Simulation summary

rutile TiO2 with 2 La for Ti and 1 O vacancy in 16 formula units, lowest arrangement found, stress-free, space group P1, the ideal rutile cell's axes a ≤ b, single domain at 0 K and fixed strain / DFT (PBEsol) (remark: the same calculation in r2SCAN+rVV10 missed its lab check; the rutile cell is partly reconstructed; the rutile cell can't hold a distortion that may lower it; a very soft mode makes the permittivity uncertain along one axis; the cell is polar, so this may be a frozen ferroelectric's response; undoped rutile TiO2 comes out much too soft) / second-largest eigenvalue of the total (electronic + ionic) dielectric tensor: 67.2 / ε_static (largest eigenvalue): 230